Calculated properties

At the hybrid DFT (HSE06) level, IrTeCl (#186) shows a calculated minimum direct energy gap of 2.61 eV.
At the r²SCAN+U level, IrFeBaNaO6 (#146) shows a net magnetization of 0.0 Bohr magnetons per atom.